Q: What does r²SCAN give for a Hf atom (bonded to 7 O at 2.06 to 2.29 Å; 5.1 Å into the monoclinic HfO2(010) from the electrode's outer plane) in a stack of monoclinic HfO2(010) between Pt(111) electrodes (remark: one small model of the interface)?
A: The Bader atomic charge QB(Hf) in the electronic ground state is 2.73 e and the electron gain on the core-hole atom in bands within about 1 eV of the Fermi level is 0.17.

Task: estimate the r²SCAN on r²SCAN+rVV10 geometries result for a surface Hf atom (bonded to 6 O, and to C of the adsorbate; 1.6 Å below the adsorbate-free surface's top heavy atom) beside intact adsorbed pyrrole on hydroxyl-covered monoclinic HfO2(-111) with OH densities of 2.3 nm⁻² (terminal) and 2.3 nm⁻² (bridging) (coverage 0.76 per nm²).
Answer: Bader effective charge of hafnium in the ground state 2.63 e and net Bader charge of the core-ionized hafnium atom, core-hole charge included 2.73 e